Computed values

AgBiS2 in R-3m, +3.6% uniaxial strain along [11-20], other dimensions held | PBEsol (remark: without LO-TO splitting) | highest-frequency Γ mode without LO–TO splitting: 239 1/cm
CrO3Ru in R3c, No. 161 | PET-OMat-S (machine-learned potential) (remark: not the ground state; without LO-TO splitting) | highest-frequency Γ mode without LO–TO splitting: 541 1/cm
PtS2, sheet | GFN1-xTB (tight binding) (remark: without LO-TO splitting) | highest-frequency Γ mode without LO–TO splitting: 325 1/cm
RuSi2 in Fm-3m, on the lattice of CoSi2 | LDA (remark: without LO-TO splitting) | highest-frequency Γ mode without LO–TO splitting: 408 1/cm